First-principles data

PBEsol at r²SCAN's lattice gives phosphorus-site silicon in zinc-blende indium(III) phosphide (space group F4̄3m) (defect charge -1, local symmetry Td) an average Si–In bond length (4 bonds of the defect Si, 64-site supercell, single k-point) of 2.533 Å.